Computed values

β-Ga2O3 (C2/m), Ca on Ga's site, charge -1, on the Ga site with 6 O at 1.94 to 2.07 Å, atom: Ga with 6 O at 1.89 to 2.07 Å, 3.1 Å from the defect
functional: HSE06 ΔSCF on r2SCAN geometries
remark: such values missed their lab check, which had only other elements
gallium 2p core-electron binding energy minus its value at the same site in the defect-free lattice: -0.52 eV
Ga 2p core-level binding energy shift relative to the average over Ga sites in the perfect crystal: -0.56 eV

inward diffusion of N at the Si-terminated MnP-type RhSi(011) surface, axes b < a < c, 1.3 N atoms/nm², from its most stable site up to 2.15 Å deep to that 2.15 to 4.3 Å deep
functional: RPBE on rescaled rev-vdW-DF2 geometries
remark: not checked against measurements; a whole plane shifted sideways, so it may depend on the slab's size
overall classical barrier height (ZPE excluded): 1.45 eV

InGaZnO4 (P2/m), W on In's site next to a vacancy of Zn, with its cations ordered, in its lowest form at each charge
functional: DD-r2SCAN
remark: not checked against measurements
E(+/0) - E_VBM: 3.20 eV
pressure coefficient of ε(+1/0) − E_V: -4 meV/GPa
∂(E_CBM − ε(+1/0))/∂P: 27 meV/GPa

Ru monomer on W(110) with a quarter of the first-layer atoms replaced by Cu
functional: r2SCAN+rVV10
remark: not checked against measurements; the added element's arrangement is assumed
ΔE_hop, easy direction: 1.234 eV
surface exchange barrier: 1.191 eV

amorphous In-Ga-Zn oxide (In:Ga:Zn = 1:1:4), Zn atom (neighbours O at 1.91, 1.98, 2.29 and 2.30 Å; H at 1.78 Å; nearest metal Ga at 2.87 Å; 1.78 Å from the defect) at an O vacancy holding one H (charge 0; as H on metal; the missing O was bonded to 1 Ga and 2 Zn; nearest metals Ga at 1.8 Å, Zn at 1.9 Å, Zn at 2.1 Å, Zn at 3.2 Å and Zn at 3.2 Å)
functional: r2SCAN
remark: a learned potential made the glass; this form is never the stable one in HSE06
atomic s spin population ρ_s in the PAW sphere: 0.003 electrons
α minus β p-electron population in the atom's PAW sphere: 0.007 electrons
d component of the site-projected spin magnetisation (PAW sphere): 0.006 electrons

N on Se's site in free-standing monolayer WSe2 (2H) under 2% biaxial tension
functional: r2SCAN+rVV10
remark: a lower bound, as the guest's own compounds aren't counted; not checked against measurements
formation energy of the neutral defect under W-rich conditions, with μ_N referenced to N2 gas: 0.56 eV
formation energy of the neutral defect under Se-rich conditions, with μ_N referenced to N2 gas: 1.35 eV

gas-phase dissociation SnMe2(OMe) → SnMe(OMe) + CH3
functional: CCSD(T)//ωB97X-D3(BJ)
remark: not checked against measurements
0 K bond dissociation energy: 1.20 eV

gas-phase reaction NbH3Cp2 → NbH3Cp + Cp
functional: ωB97M-V//PBE0-D3(BJ)
remark: not checked against measurements
Δ_rH(298 K): 461.8 kJ/mol